Formula & System & Theory & Remark & E_seg,min (from a bulk Ru substitutional site, negative if bound) [eV] \\
\hline
Ga-doped (11-21)[1-100] symmetric tilt GB in hcp Ru & one solute atom per 0.84 nm² & RPBE & the same calculation in r2SCAN missed its lab check & -0.58 \\